low-density amorphous structure of InGaZnO4 at 5.53 grams per cubic centimetre, nearest metal to an H on metal at interstitial H (charge -1) by LAK on r2SCAN geometries (remark: such values missed their lab check; a learned potential made the glass; most sites include a lasting rearrangement of the glass; most sites probably have a lower form) => absolute ⁷¹Ga C_Q (mean of 7 sites where that metal is Ga) 21.2 MHz, ⁷¹Ga QCC magnitude (C_Q), min. of 7 sites where the metal is Ga 7.5 MHz, ⁷¹Ga nuclear quadrupole coupling constant C_Q (largest absolute value, 7 sites with Ga in that position) 34.0 MHz, 1σ scatter in the magnitude of C_Q(⁷¹Ga) over 7 sites occupied by Ga 9.3 MHz, size of the quadrupole coupling C_Q of ⁷¹Ga (mean over the 3 sites where it's bonded to 3 O and 1 H) 29.5 MHz, size of the quadrupole coupling C_Q of ⁷¹Ga (mean over the 4 sites where it's bonded to 4 O and 1 H) 14.9 MHz
amorphous SiO2 with 4.1 OH/nm², reaction [C6H6N]* + MoO2Cl2 → Cl* + [C6H6N]MoO2Cl at a full inhibitor layer of aniline (bound by aniline + OH* → C6H6N* + H2O; 3.4 per nm²), less one molecule per cell,, supercell area 1.45 nm², p_gas = 10 Pa by transition-state theory on rev-vdW-DF2//r2SCAN+rVV10 (remark: not checked against measurements; one patch of a glass that a learned potential made; the slab has a lower form; with estimated vibrations) => log10[k(400 °C)/s⁻¹] for the adsorbed precursor state reacting 1.7